Calculated properties

trigonal BaMg2P2(0001) on a GaSe(0001) (P6_3/mmc) substrate / r²SCAN+rVV10 / work of interfacial separation: 0.299 J/m2 / shortest nearest-neighbour distance across the interface: 3.18 angstrom / interface dipole Δ: 0.0642 eV
rhombohedral Al2O3(01-12) on a β-TeO3(01-12) substrate / r²SCAN+rVV10 / work of interfacial separation: 2.03 J/m2 / shortest nearest-neighbour distance across the interface: 1.70 angstrom / interface dipole Δ: -3.08 eV
hexagonal Co(0001) on a hexagonal MoP(10-11) substrate / r²SCAN+rVV10 / work of interfacial separation: 4.08 J/m2 / shortest nearest-neighbour distance across the interface: 2.31 angstrom / V_CPD: 0.741 eV
InSb/CdTe on InSb(110) / HSE06 + spin-orbit coupling (remark: this method failed a lab check: barrier for electrons) / barrier height for electrons going from InSb to CdTe: 0.482 eV
Pa-3 MgTe2(110) on F-43m TiPtGe(110) / r²SCAN+rVV10 / work of interfacial separation: 1.96 J/m2 / shortest nearest-neighbour distance across the interface: 2.72 angstrom / interface dipole Δ: 0.577 eV
Pnnm RuP2(001) on P63/mmc MoSe2(0001), fit 2 / r²SCAN+rVV10 with HSE06 band edges / barrier height for holes going from RuP2 to MoSe2: 0.266 eV / barrier height for electrons going from MoSe2 to RuP2: -0.0895 eV
La8PtGe5 (I-4) / r2SCAN meta-GGA / net magnetization: 0.00 μ_B/atom
TiO2(112) (I4_1/amd) on a monoclinic Lu2WO6(100) substrate, coincidence cell 2 / r²SCAN+rVV10 with HSE06 band edges / barrier height for holes going from TiO2 to Lu2WO6: -0.0605 eV / barrier height for electrons going from Lu2WO6 to TiO2: -1.21 eV
tetragonal PrSF(001) on a cubic InP(100) substrate, coincidence cell 2 / r²SCAN+rVV10 / work of interfacial separation: 1.16 J/m2 / shortest nearest-neighbour distance across the interface: 2.74 angstrom / interface dipole Δ: 0.0952 eV
orthorhombic TiGe2(111) on an A15 W(100) substrate / r²SCAN+rVV10 / work of interfacial separation: 4.06 J/m2 / shortest nearest-neighbour distance across the interface: 2.48 angstrom / V_CPD: 0.0475 eV
monoclinic ScAl3N4(010) [wurtzite (11-20)] on a CrVO4-type InVO4(010) substrate / r²SCAN+rVV10 with HSE06 band edges / barrier height for holes going from ScAl3N4 to InVO4: 1.69 eV / barrier height for electrons going from InVO4 to ScAl3N4: 2.08 eV
tetragonal MoSi2(001) on a cubic AlSb(110) substrate / r²SCAN+rVV10 / shortest nearest-neighbour distance across the interface: 2.46 angstrom / interface dipole Δ: -0.0890 eV
rhombohedral RhF3(01-12) on a trigonal AlPO4(10-10) substrate / r²SCAN+rVV10 with HSE06 band edges / barrier height for holes going from RhF3 to AlPO4: 2.34 eV / barrier height for electrons going from AlPO4 to RhF3: -2.30 eV
monoclinic NdNbO4(010) on a t-HfO2(100) substrate / r²SCAN+rVV10 / work of interfacial separation: 1.68 J/m2 / shortest nearest-neighbour distance across the interface: 2.16 angstrom / interface dipole Δ: 0.0477 eV
Zn on AlGaAs2(001) / r²SCAN with HSE06 band edges (remark: this method failed a lab check: a barrier's change between two contacts on one III–V crystal; this method failed a lab check: a barrier's change between two nitrides or other such compounds on Si or Ge) / n-type barrier height: 1.13 eV / p-type barrier height: 0.613 eV
Ta-terminated ε-TaN-structured TaN(0001) with a Sb(0001) overlayer / r²SCAN+rVV10 / work of separation (WoS): 3.21 J/m2 / adhesion energy W_ad (capped at twice the metal's surface energy): 0.601 J/m2 / Young's contact angle: 0 deg / separation between the metal and substrate slabs: 1.85 angstrom
ζ-Fe2N-type W2C(101) on a rhombohedral RbDyO2(0001) substrate / r²SCAN+rVV10 (remark: this method failed a lab check: work of separation) / work of interfacial separation: 0.436 J/m2
ε1-Cu3Ge (Pmmn) / r²SCAN+rVV10 / calculated density: 8.95 g/cm³ / E_coh: 4.11 eV per atom / density of states at the Fermi energy: 0.259 per eV per atom
cubic SrHg(100) on a rhombohedral MgAl2Se4(0001) substrate, coincidence cell 2 / r²SCAN+rVV10 (remark: this method failed a lab check: work of separation) / work of interfacial separation: 0.334 J/m2
tetragonal SrHBr(001) on a cubic PbS(100) substrate / r²SCAN+rVV10 with HSE06 band edges / barrier height for holes going from SrHBr to PbS: -2.52 eV / barrier height for electrons going from PbS to SrHBr: 1.81 eV
rhombohedral Sr3Lu4O9(02-27) (R32) / r2SCAN meta-GGA / valence band maximum below the vacuum level: 3.81 eV
bilayer with ZrSeS on top of Bi2Te3 / r²SCAN+rVV10 / binding energy per unit area: 13.5 meV Å⁻² / separation between the two sheets: 3.45 angstrom / interface dipole Δ: 0.130 eV
hexagonal Co(0001) on a trigonal MgBr2(0001) substrate / r²SCAN+rVV10 / shortest nearest-neighbour distance across the interface: 2.93 angstrom / interface dipole Δ: 1.38 eV
single-layer GaS/NbS2 / r²SCAN+rVV10 / unrelaxed work of adhesion: 0.255 J/m2 / sheet-to-surface distance: 3.33 angstrom / work function Φ of the contact: 6.26 eV / ΔE_vac on adding the sheet: -0.317 eV